First-principles data

first intermediate of hydrolysis of the Si-Ge bond of the SiGe cluster model SiH₂(GeH₃)-GeH₃ in water, 6 further explicit waters, in pure water, associative path; at this point: adduct by ωB97M-V/SMD//B3LYP-D4 => Si-Ge Wiberg bond order (bond to the leaving group) 0.70, intrinsic atomic orbital charge on the central Si 0.59 e, intrinsic atomic orbital charge on the leaving Ge -0.02 e, Si-O Wiberg bond order (new bond) 0.39
first transition state in the aqueous oxidation of the Si-Ge bond of SiH2-Ge on an edge of a ten-atom cage cut from silicon and capped with H, as on a (100) face, with Si elsewhere (a cluster model of SiGe) by HO2⁻, 3 further explicit waters, etchant at 1 mol/L, multistep oxidation; at this point: Si-O forms by ωB97M-V/SMD//B3LYP-D4 => Si-Ge Wiberg bond order (bond to the leaving group) 0.96, intrinsic atomic orbital charge on the central Si 0.38 e, intrinsic atomic orbital charge on the leaving Ge -0.08 e, Si-O Wiberg bond order (forming bond) 0.19
aqueous Si–Ge cleavage intermediate of SiH₂(GeH₃)-GeH₃ (cluster model for SiGe) with HF as the attacking reagent, 2 further explicit waters, etchant at 1 mol/L, associative path; at this point: adduct by ωB97M-V/SMD//B3LYP-D4 => Si-Ge Wiberg bond order (bond to the leaving group) 0.66, intrinsic atomic orbital charge on the central Si 0.71 e, intrinsic atomic orbital charge on the leaving Ge -0.03 e, Si-F Wiberg bond order (new bond) 0.38